Computed values

* P at the Σ13 (431)[-111] symmetric tilt grain boundary in bcc Mo, replacing molybdenum 1.7 Å from the grain-boundary plane, one solute atom for every 1.01 nm²: r²SCAN (remark: this method missed its lab check) segregation energy from a substitutional site in bulk Mo (negative if bound) -1.14 eV